Computed values

| Crystal | Symmetry | System | Theory | Remark | Result |
|---|---|---|---|---|---|
| B adatom on bare RuAl(110) | - | - | r²SCAN+rVV10 | not checked against measurements; the slab's magnetism may be an artefact | ΔE_ads from the free atom (negative = exothermic) -6.586 eV |
| SiC | No. 216 | Ta on Si's site at the C core of the Lomer edge dislocation, Burgers vector 1/2⟨110⟩, line along ⟨110⟩, glide plane (001), core structure: 5/7 ring, one defect per 12.3 Å of line | r²SCAN | the crystal between the cell's cores is strongly sheared | d_NN(Ta) at the dislocation core, q = +1 2.04 Å; q_Löwdin(Ta) at the dislocation core, defect charge q = +1 1.33 e; core-centre distance of the minimum-energy site, charge +1 3.0 Å; excess Voronoi cell volume in the defect-free core at its preferred segregation site (charge state +1) 19.8 % |
| Si(100)-(2×1) with Br-saturated dimers (1 Br on each dimer Si) | - | one impact of a neutral 25 eV He atom, normal incidence, aimed 0.1 Å from the highest Si atom, on a line passing 0.77 Å from an Br 2.1 Å above the top and 0.10 Å from an Si at the top, slab at 0 K, at the moment of greatest force on the projectile | RPBE on r²SCAN geometries | not checked against measurements; one trajectory, not a mean | P.E. w.r.t. the resting slab and a non-interacting projectile 14.25 eV |
| short-circuited Pt(111)/wurtzite AlN(0001)/Pt(111) capacitor | - | 8 cation planes thick, fcc Pt strained to fit the film, single domain, with 1/3 O added for each outermost cation at its top interface, polarized toward the top interface | r²SCAN+rVV10 | not checked against measurements; an electrode reconstructed; an interface reacted | P_⊥ (E = 0, mid-film structure, vs. layered hexagonal) 131.4 μC/cm²; D-field in the middle of the film 128.3 μC/cm²; ε_zz at the film center (relative to bulk at the same in-plane lattice) -0.3 % |
| AlN | - | Ga–Zn complex (Ga_Al–Zn_Al), charge 0, spin 1/2, about Cs symmetry, nucleus: N with 4 Al at 1.89 to 1.90 Å, 2.92 Å from the atom with the most spin, mean of 2 alike | DD-PBE0 on HSE06 geometries | - | isotropic ¹⁴N hfcc 2.49 MHz; nitrogen-14 anisotropic hyperfine parameter (A∥ − a)/2 2.48 MHz; ¹⁴N nuclear quadrupole coupling constant 0.27 MHz; Voronoi atomic spin population ρ 0.043 electrons |
| N replacing O, plus added H, near the interface of an amorphous Al2O3 layer on amorphous InGa3Zn2O8 | - | 0.2 Å from interface 1 on the amorphous InGa3Zn2O8 side | HSE | one site in one model; the passivant doesn't stay bonded at the defect; its depth differs with its charge; this method missed its lab check | isotropic N-14 hyperfine coupling constant of the atom with the largest spin density, charge state +3 34.8 MHz |
| hydroxylated α-Al2O3(0001), with 15.3 bridging OH per nm² | - | reaction O-H* + (O)2Si(OEt)2* → (O)3Si(OEt)* + EtOH (later ligand exchange; following O-H* + Si(OEt)4 → O-Si(OEt)3* + EtOH and then O-H* + O-Si(OEt)3* → (O)2Si(OEt)2* + EtOH; the grafted Si is bonded to two O of the surface), 1.37 nm² cell | r²SCAN+rVV10 | - | position of the slab's highest filled level on the vacuum scale prior to the reaction step -5.63 eV; E_LUMO − E_vac of the slab before reaction -0.50 eV; highest occupied level of the slab relative to the vacuum level after the reaction and removal of any gaseous product -5.94 eV; E_LUMO of the reacted slab vs. vacuum (any gas-phase product removed) -0.65 eV |
| gaseous SO2Cl | - | name: chlorodioxosulfur | binary-encounter-Bethe (BEB) theory on G0W0 levels//ωB97X-D3(BJ) | this method missed its lab check | maximum total ionisation cross section by electron impact 8.72 Å² |
| Mg-Si co-doped wurtzite AlN with 8.33% Mg and 8.33% Si on the cation sites | - | (0001) film, -2% biaxial strain, Al40Mg4Si4N48 SQS cell, homogeneous polarization switching via the h-BN-like structure | LDA | the same calculation in r2SCAN+rVV10 missed its lab check; real films switch at far lower fields | intrinsic E_c from the steepest slope of the path (forward) 45.5 MV/cm; theoretical intrinsic coercivity from the steepest slope of the polarization-reversal path, backward 45.5 MV/cm |
| interstitial oxygen near the HfO2/Si(001) heterointerface | - | 8.0 Å into the Si from interface 2, the lower (001) face of Si against HfO2, bonded to 2 Si at charge 0, Fermi level at the VBM of Si, against O2 molecules | HISS | one site in one model; not converged with the cell's size; not checked against measurements | defect formation energy in charge state 0 -3.01 eV |
| amorphous oxide of In and Zn in the atomic ratio 1:2 | - | O atom (of a hydroxyl; neighbours Zn at 1.88 Å (which has 4 O), In at 2.13 Å (5 O); H at 1.016 Å; 1.02 Å from the defect) at interstitial H (charge +1; as a hydroxyl; nearest metals Zn at 2.3 Å, In at 2.7 Å, Zn at 2.8 Å, In at 2.9 Å and Zn at 3.0 Å) | LAK with a full core hole on r²SCAN geometries | such values missed their lab check; a learned potential made the glass; includes a lasting rearrangement of the glass | chemical shift of the O K absorption edge onset vs. the same atom with the defect absent 1.22 eV; shift of the intensity-weighted mean energy of the O K-edge absorption vs. the same atom with the defect absent 0.79 eV |
| MgO | - | Al–F complex (Al_Mg–F_O), charge 0, atom: O with 1 Al at 1.92 Å and 5 Mg at 2.14 to 2.24 Å, 1.9 Å from the defect | HSE06 ΔSCF on r²SCAN geometries | such values missed their lab check | O 1s core-level shift (CLS) referenced to the ideal bulk crystal 0.44 eV |